TaTi3O8 [P1]
functional: r2SCAN+U
E_form: -3.26 eV atom⁻¹